compound	space group	case	method	remark	result
HfTiN (hafnium titanium nitride)	No. 65	-	GGA-PBEsol	-	N(E) within ~0.2 eV of EF 0.459 states/eV per atom
TaVS2Se2	No. 156	-	PBE+D3(BJ)	-	ΔHf -0.91 eV per atom
Bi2PbSnO6 (bismuth lead tin oxide)	No. 148	-	LAK	doubtful	mh* (harmonic average over directions) 1.196 m_e
Y2InN3 (yttrium indium nitride)	No. 164	-	LDA	-	me* 0.40 m_e
InGaAlSb3 (indium gallium aluminum antimonide)	No. 156	-	GGA-PBEsol	-	crystal density 5.193 g/cm3; average nearest-neighbor distance 2.681 Å; length of lattice vector a 4.427 Å; c 10.87 Å; ⟨dNN⟩ (Sb site, 4-fold coordination) 2.714 Å
full-Heusler NbFe2Al	-	+1.5% biaxial strain in the (001) plane, other dimensions held	GLLB-SC	-	calculated Eg^dir 0.652 eV
ordered AlP0.5As0.5	No. 216	-	LDA	doubtful: it includes the strain energy of another functional's geometry	ΔHf -0.53 eV per atom
α-SnO	No. 129	started as P4/nmm	MACE-MPA-0 (machine-learned potential)	doubtful: it includes the strain energy of another functional's geometry	energy relative to the Cmc21 phase -121.5 meV/atom
NbRuO4 (niobium ruthenium oxide)	No. 65	-1% biaxial strain in the (010) plane	GGA-PBEsol	-	calculated energy gap 0.00 eV
PbSn	Pm-3m	-	GGA-PBEsol	-	calculated energy gap 0.00 eV
NiWNb2Mo4	P4/mmm	-	GGA-PBEsol	-	calculated energy gap 0.00 eV
Al2TaNbO8	Cm	+1.5% biaxial strain in the (001) plane, other dimensions held	GGA-PBE	-	calculated Eg^dir 3.760 eV